| compound | symmetry | case | theory | remark | highest-frequency Γ mode without LO–TO splitting [cm^-1] |
|---|---|---|---|---|---|
| hexagonal YPd$_{2}$Al | P6$_{3}$/mmc, No. 194 | external pressure of 9 GPa | HSE06 hybrid DFT | without LO-TO splitting | 316 |
| tetragonal Fe$_{2}$CrCSn | P4/mmm, No. 123 | under uniaxial strain of +1.5% in the [001] direction | r2SCAN meta-GGA | without LO-TO splitting | 595 |
| monoclinic SnSi$_{7}$ | Cm, No. 8 | (001) in-plane biaxial strain of -1.6% | DFT (PBEsol) | without LO-TO splitting | 511 |
| tetragonal Ni$_{4}$Zn$_{3}$Al | I4/mmm, No. 139 | external pressure of 2.5 GPa | HSE03 | without LO-TO splitting | 332 |
| cubic NiIn$_{2}$ | Fm$\bar{3}$m, No. 225 | in the unit cell of PdIn$_{2}$ | r2SCAN meta-GGA | without LO-TO splitting | 131 |
| tetragonal Ag$_{4}$SSe | P4mm, No. 99 | - | MACE-MPA-0 (machine-learned potential) | without LO-TO splitting | 276 |
| orthorhombic CSi$_{7}$ | Pmm2, No. 25 | - | PET-OMAD-S (machine-learned potential) | without LO-TO splitting | 692 |
| δ-AuSn | - | under uniaxial strain of -1% in the [0001] direction | DFT (PBEsol) | without LO-TO splitting | 173 |